{"formula": "C49 TiSi2", "sg": "Cmcm", "case": "dilute Sb solute", "xc": "r²SCAN", "solution enthalpy ΔH_sol of antimony [eV]": 1.58, "E_sol(Sb) at the solubility limit [eV]": 1.58, "Sb impurity relaxation volume Ω_rel [Å^3]": 11.3}
{"formula": "Co8Ga", "sg": "I4/mmm, tetragonal", "case": "isolated Sb impurity", "xc": "r²SCAN", "solution enthalpy ΔH_sol of antimony [eV]": 0.96, "E_sol(Sb) at the solubility limit [eV]": 1.15, "Sb impurity relaxation volume Ω_rel [Å^3]": 6.4}
{"formula": "Hf2AlGe3", "sg": "Amm2, orthorhombic", "case": "isolated Sb impurity", "xc": "r²SCAN", "solution enthalpy ΔH_sol of antimony [eV]": 0.00, "E_sol(Sb) at the solubility limit [eV]": 0.36, "Sb impurity relaxation volume Ω_rel [Å^3]": 7.1, "heat of solution at saturation minus that from the element [eV]": 0.36}
{"formula": "Ti8C2N3", "sg": "C2/m", "case": "dilute Sb solute", "xc": "r²SCAN", "solution enthalpy ΔH_sol of antimony [eV]": 3.08, "E_sol(Sb) at the solubility limit [eV]": 4.04, "Sb impurity relaxation volume Ω_rel [Å^3]": 5.8}